Compound; System; Theory; Remark; ν̃_harm of the band's lowest-wavenumber component [cm^-1]; ω_harm (highest mode of the band) [cm^-1]
fully passivated Si(100)-2×1 with one NH2 on each dimer atom along one side of the row and one H on each along the other; band of the Si-N stretch of NH2 bonded to Si (2 modes per cell) at the reacting site after the step N-H* + HfCl4 → N-HfCl3* + HCl, simulation cell of 1.2 nm²; r2SCAN+rVV10; the product may have lower forms; 792; 806